C12H12Br2MnN4O2 (C2/c); r2SCAN+rVV10; shortest O–H distance: 0.99 angstrom; shortest C–H distance: 1.08 angstrom; shortest C–N distance: 1.28 angstrom; shortest Mn–N distance: 2.27 angstrom; shortest H–Br distance: 2.35 angstrom
spinel-type HgAl2Se4; DFT (r2SCAN); band gap pressure coefficient: 60.7 meV/GPa; calculated ∂Eg/∂(ln V): -4.30 eV; calculated change in the smallest direct energy gap per unit volumetric strain: -4.29 eV; bulk modulus: 70.8 GPa; vs measured: HgAl2Se4 (defect chalcopyrite, I-4): bulk modulus = 66 GPa
Ag1 Bi2 Sr2 (C2/m); r2SCAN+rVV10; DOS at the Fermi level (SOC included): 0.20 per eV per atom
Br3 Cl4 H1 Rb8 (R-3m); r2SCAN+rVV10; energy spacing of the two uppermost valence bands: 1.75 eV